Calculations on Ti$_2$MnRh$_2$NiGa$_2$ (space group #115) with PET-OMat-S (machine-learned potential) yield a lowest optical-branch frequency at the BZ center (negative for an imaginary mode) of 122.4 cm^-1.